{"formula": "Rh2BaB2", "sg": "I4/mmm", "xc": "DFT (r2SCAN)", "root-mean-square displacement of Ba along one axis at 298 K [Å]": 0.096, "root-mean-square displacement of Rh along one axis at 298 K [Å]": 0.066, "root-mean-square displacement of B along one axis at 298 K [Å]": 0.084}
{"formula": "Zn3Cu2Zr", "sg": "P6/mmm", "xc": "DFT (r2SCAN)", "electrical resistivity along the a axis at 300 K [μΩ·cm]": 33, "c-axis resistivity at 300 K [μΩ·cm]": 18}
{"formula": "cubic lead(II) zirconate", "xc": "DFT (r2SCAN)", "remark": "has imaginary modes", "electronic dielectric constant": 6.17, "refractive index": 2.48, "Δn": 0.000, "reflectivity below the band gap": 0.182, "electronic polarizability [Å³ per formula unit]": 10.9, "highest LO frequency of the IR-active modes [cm⁻¹]": 690, "measured": "PbZrO3 (Pbam): electronic permittivity 4.8, refractive index 2.16 (at 589 nm, least principal value)"}
{"formula": "Sb4S3", "sg": "R-3m", "xc": "r²SCAN+rVV10", "remark": "has imaginary modes", "lowest phonon frequency ω_min (imaginary shown as negative) [cm⁻¹]": -96, "highest phonon frequency ω_max [cm⁻¹]": 267}